DFT (LDA) run on ordered GeS0.4Se0.6 in I4/mmm finished: formation energy = -0.28 eV atom⁻¹
r²SCAN+D3(BJ) run on Zn2Ga2S5 in P-3m1 finished: formation energy = -0.85 eV atom⁻¹
DFT (LDA) run on RuRh2Pt in I4/mmm (remark: doubtful: it includes the strain energy of another functional's geometry) finished: formation energy = 0.00 eV atom⁻¹
DFT-PBEsol run on Al3IrNiZnZr3 in P-6 finished: formation energy = -0.71 eV atom⁻¹
DFT-PBEsol run on Al4ZrSiO10 in Amm2 finished: formation energy = -3.02 eV atom⁻¹
MACE-MPA-0 (machine-learned potential) run on AuCl2Cs4H in P2/m finished: formation energy = -1.15 eV atom⁻¹
mBEEF run on CaCdCu4 in F-43m finished: formation energy = -0.15 eV atom⁻¹
AM05 run on Ge2IrNiPd2 in P-4m2 (remark: doubtful: it includes the strain energy of another functional's geometry) finished: formation energy = -0.42 eV atom⁻¹
PET-OMAD-S (machine-learned potential) run on Rh3Pt3Au2Zn4 in I4/mmm finished: formation energy = -0.28 eV atom⁻¹
hybrid DFT (HSE06) run on BeCd4S5 in I-4m2 finished: formation energy = -0.80 eV atom⁻¹
PET-MAD-S 1.6+D3(BJ) (machine-learned potential) run on AlLiS4Zn2 in I-42m finished: formation energy = -1.30 eV atom⁻¹
BLYP run on Au5Tl in Cmmm finished: formation energy = 0.10 eV atom⁻¹
DFT-PBEsol run on Ag7Si in Fm-3m finished: formation energy = 0.06 eV atom⁻¹
DFT-PBEsol run on Sr2LaFeO6 in Fm-3m (remark: not the ground state) finished: formation energy = -2.43 eV atom⁻¹
hybrid DFT (HSE06) run on Ag2CeGa in Fm-3m finished: formation energy = -0.50 eV atom⁻¹
rMS-RPBEl run on Ta2V5 in I4/mmm finished: formation energy = 0.03 eV atom⁻¹